Calculated properties

Ru₁₆SiGe in C2/m was studied in PBEsol (remark: doubtful: it relaxed to a cell whose proportions differ from the given one's by over 8%), where its V/N equals 13 A^3/atom.
InAl₄P₄As in R3m was studied in LAK (remark: doubtful: it includes the strain energy of another functional's geometry), where its E_f equals -0.6 eV/atom.
Within HSE06, Sn substituting for Ga in Ti4AuGaC2 in P-6m2 (1 in 4) is found to have a N(E) within ~0.4 eV of EF of 0.424 states/eV per atom.
Within WC, Y6TaNbO14 in C2 (remark: doubtful: it includes the strain energy of another functional's geometry) is found to have an E_f of -3.5 eV/atom.
Within HSE12s, V₂AuS₄ in Imm2 is found to have a N(E) within ~0.2 eV of EF of 0.548 states/eV per atom.
Within HSE06, a (010) slab of YIrGe in Pnma (d_slab = 4.3 Å) is found to have a calculated Eg of 0.0 eV.
Within PBEsol, a (112̄0) slab of Sc₂PBi in P6₃/mmc (d_slab = 7.6 Å) is found to have an E_vac − EF of 3.8 eV.
Ti₂VCN₂ in I4/mmm was studied in TM (remark: doubtful: it includes the strain energy of another functional's geometry), where its E_f equals -1.4 eV/atom.
Within PBEsol, a (100) slab of Ca₂AsH in P4/nmm (d_slab = 4.4 Å) is found to have a valence band maximum below the vacuum level of 3.6 eV.
Within r2SCAN, a (100) slab of Co₂WSi₂ in I4/mmm (d_slab = 3.5 Å) is found to have a calculated Eg of 0.0 eV.
ScHI₂ in R3m was studied in HSE06+D3(BJ), where its calculated Eg equals 2.7 eV.
Within vdW-DF, a (100) slab of Co₆Pd in I4/mmm (d_slab = 6.3 Å) (remark: doubtful: it includes the strain energy of another functional's geometry) is found to have a surface energy of 2.2 J m⁻².
Within MVS, a (110) slab of ScAg₄ in I4/m (d_slab = 13.8 Å) is found to have an E_vac − EF of 4.1 eV.
A (110) slab of CoPt₂Ni in P4/mmm (d_slab = 3.8 Å) was studied in EAM (force field), where its surface energy equals 2.6 J m⁻².
Within OFR2, neutral vanadium on the Si site in VSi₂ in I4/mmm (27-atom host supercell, V-rich regime) (remark: doubtful: it includes the strain energy of another functional's geometry) is found to have an E_f of 0.3 eV.
Within PBEsol, As replacing Se (next to 4 La and 1 Se) in LaSe₂ in C2/m (site fraction 1/16) (remark: doubtful: the moment doesn't fit the electron count, so bands are partly filled on this k-mesh) is found to have a total spin magnetic moment of the cell of 0.561 μ_B and a maximum site-projected spin moment of 0.139 μ_B.
GeSi6C in Amm2 was studied in r²SCAN+rVV10, where its N(E) within ~0.4 eV of EF equals 0.098 states/eV per atom.
Sn replacing Si in Ca₂Pt₆Si₃ in P31m (site fraction 1/9) was studied in HSE06, where its ΔE_sub equals 1.0 eV.
Within r²SCAN+D3(BJ), GeTeSe in P21/c (remark: doubtful: it includes the strain energy of another functional's geometry) is found to have an E_f of -0.1 eV/atom.
Within HISS, a neutral vacancy on the Pd sublattice (site 2 of 2) in Mg₄Pd₃Au in R3̄m (32 atoms/cell) is found to have a N(E) within ~0.4 eV of EF of 0.290 states/eV per atom.
A neutral vacancy on the Zr sublattice (14-fold site) in ScZr₂Fe in P4mm (32 atoms/cell) was studied in PBEsol, where its N(E) within ~0.4 eV of EF equals 1.059 states/eV per atom.
The (110) surface of Sr2InSn in Fm-3m (11.3 Å film) was studied in r2SCAN, where its mean distance to the closest neighbouring atom equals 3.459 Å, its extent of the slab's atomic coordinates along the surface normal equals 8.934 Å and its min. internuclear distance equals 3.423 Å.
Within HSE06, a film, in (001) orientation, of ZnInGa (≈12-Å-thick layer, indices in the ordered crystal's lattice basis) is found to have an E_vac − EF of 4.0 eV.
Within r2SCAN, Se replacing S (5-fold site) in Na₃POS₃ in Cmc2₁ (with 8.33% selenium) is found to have a calculated width of the largest electronic gap close to EF of 3.240 eV and a calculated HOMO-LUMO gap of 3.240 eV.